* monoclinic HfO2 in P21/c, C on O's site next to interstitial H, in its lowest form at each charge: DD-r2SCAN (remark: not checked against measurements) relaxation volume (charge +3, Fermi level at the valence band top) 3.6 Å³, relaxation volume (charge +3, Fermi level at the conduction band bottom) 7.4 Å³, slope of the formation energy with tensile biaxial strain in the (001) plane (charge +3, Fermi level at the valence band top) -46 meV/%, slope of the formation energy with tensile strain under uniaxial stress along [100] (charge +3, Fermi level at the valence band top) 78 meV/%